DFT results

At the PBEsol level, a (110) slab of Zr2NbAg in P4/mmm (thickness t = 7.2 Å) shows a surface formation energy of 1.84 J m⁻².
According to HSE06, As substituting for S (site 2 of 3) in Rb2Ag4S3 in C2/m (1 in 12) has a calculated max. energy gap near E_F of 0.697 eV and a calculated energy gap between occupied and unoccupied states of 0.000 eV.
According to r2SCAN, a (100) slab of CdVO3 in Pnma (thickness t = 7.1 Å) has a maximum atom-resolved spin moment of 0.780 Bohr magnetons.
At the PBEsol level, Sr3Au2Sn3Pb in Cm shows a calculated band-gap energy of 0.00 eV.
According to r²SCAN+rVV10, a (100) slab of Cu2Ru3O8 in C2/m (thickness t = 4.7 Å) (remark: doubtful: the cells may be in different spin or electronic states, so their differences needn't come from the stated change) has a total magnetic moment per atom of 0.04 μB/atom.
At the r2SCAN level, In substituting for Si in Zn2SnSiAs4 in I-4 (1 in 4) shows a unit-cell parameter a of 5.743 Å, a c lattice constant of 11.54 Å, a ⟨d⟩ from the doped site to its 4 NNs of 2.599 Å and a change in cell volume per atom of 1.874 %.
According to r2SCAN, a Ge substitutional on In in YSc3In2N6 in P-3m1 (1/8 substitution) has a substitution energy of 1.67 eV.
According to OFR2, Zn5CdS2SeTe3 in Cm has a hole effective mass (harmonic mean over directions) of 0.252 m_0 and a mixing energy relative to Cd6S2SeTe3 and Zn6S2SeTe3 in the Cm structure of -5.558 meV atom⁻¹.
At the LDA level, a (100) slab of ordered Cd0.4Hg0.4Zn0.2S in I-4m2 (thickness t = 4.0 Å) shows a surface formation energy of 0.49 J m⁻².
At the r2SCAN level, TiPt6Zn in P4/mmm shows a density of electronic states g(E) within roughly 0.4 eV on either side of the Fermi level of 0.563 states/eV per atom.
According to PBEsol+DMFT, a (100) slab of BaIrRhB2 in I-4m2 (thickness t = 3.9 Å) has a calculated band-gap energy of 0.00 eV.
According to HSE12s, a (100) slab of Cs2MoOCl5 in I4mm (thickness t = 3.6 Å) has a maximum atom-resolved spin moment of 0.507 Bohr magnetons.